Computed values

We ran DFT-r2SCAN on Ba$_{3}$Rh$_{2}$ (R$\bar{3}$, #148) and found that its calculated bandgap energy is 0.00 eV.
When CoPS (Pbca, #61) is calculated with DFT-r2SCAN, the shortest P–S bond length is 2.16 Å and the shortest Co–P bond length is 2.21 Å.
We ran DFT-r2SCAN on MgZr3Ti (C2/m) and found that its ρλ along the worst axis is 37.2 ×10⁻¹⁶ Ω m².
We ran r2SCAN+rVV10 shifted to the HSE06 gap on C10H9BrO2 (P-1) and found that its refractive index extrapolated to infinite wavelength is 1.92, its electronic part of the relative permittivity (ε$_{el}$) is 3.70, its index of refraction n for 589 nm light is 2.07, its long-wavelength birefringence is 0.721, its birefringence Δn at 589 nm is 0.973 and its absorption threshold for vertical transitions at α = 1 μm⁻¹ is 2.89 eV.
We ran DFT-r2SCAN on Ni$_{9}$Al$_{3}$C (P4/mmm, #123) (remark: metallic, and in good metals electrons carry most of the heat) and found that its ratio of bulk to shear moduli (K/G) is 2.32, its longitudinal wave velocity is 6.60 km/s, its transverse sound velocity is 3.45 km/s, its average sound velocity is 3.86 km/s, its Debye temp. is 520 K and its glass limit of κ$_{lat}$ is 1.5 W/m-K.
When AcI$_{2}$Br (Cmcm, #63) is calculated with DFT-HSE06, the calculated minimum vertical gap between the valence and conduction bands is 3.80 eV, the calculated band gap including spin-orbit coupling is 3.39 eV and the calculated smallest direct gap including spin–orbit coupling (SOC) is 3.59 eV.
We ran DFT-r2SCAN on NpNi (Fd-3m) and found that its heat of formation is -0.27 eV/atom.
We ran DFT-r2SCAN on CsRu(SO$_{4}$)$_{2}$ (C2/m, #12) and found that its largest sphere-integrated spin magnetisation is 0.61 μ_B.
We ran DFT-r2SCAN on Y$_{6}$TeS$_{12}$ (R$\bar{3}$, #148) and found that its heat of formation is -1.82 eV/atom.
When NiRhAuSn (F$\bar{4}$3m, #216) is calculated with DFT-r2SCAN, the electronic DOS at the Fermi energy is 0.65 per eV per atom.
When Rb2CaEuBi2 (P-4m2) is calculated with r2SCAN+rVV10, the electric field gradient V$_{zz}$ at Rb is 0.33 ×10²¹ V/m², the (V$_{xx}$ − V$_{yy}$)/V$_{zz}$ at the Rb site is 0.43, the magnitude of e²qQ/h at the Rb site is 1.07 MHz, the highest ν$_{NQR}$(Rb) is 0.552 MHz, the electric field gradient V$_{zz}$ at Ca is 1.39 ×10²¹ V/m² and the (V$_{xx}$ − V$_{yy}$)/V$_{zz}$ at the Ca site is 0.00.
We ran DFT-r2SCAN on Ba$_{2}$PbThO$_{6}$ (P2$_{1}$/c, #14) and found that its conduction-band density-of-states effective mass is 0.57 mₑ, its conduction band effective density of states N$_{c}$ at 300 K is 1.1e+19 cm^-3, its energy separation to the next conduction band is 0.00 eV, its effective mass of holes is 1.1 mₑ, its density-of-states mass m$_{d}$* for holes is 4.2 mₑ and its VB effective density of states at 300 K is 2.1e+20 cm^-3.
We ran DFT-r2SCAN on Sr3Ni2Zn2As4 (P-3m1) and found that its electronic DOS at the Fermi energy is 0.43 per eV per atom.
When MgPdGa$_{3}$ (P2$_{1}$/c, #14) is calculated with DFT-r2SCAN, the electronic DOS at the Fermi energy is 0.30 per eV per atom.
We ran r2SCAN+U+rVV10 on Rb$_{4}$MnSbCl$_{12}$ (P4/mmm, #123) and found that its ΔE to next VB (same spin) is 0.75 eV.
We ran DFT-r2SCAN on Ba$_{2}$PtIn$_{2}$ (C2/m, #12) and found that its Ba 5d partial density of states at the Fermi level per eV per Ba atom is 0.60, its Pt 5d partial density of states at the Fermi level per eV per Pt atom is 0.25, its In 5s partial density of states at the Fermi level per eV per In atom is 0.042 and its In 5p partial density of states at the Fermi level per eV per In atom is 0.81.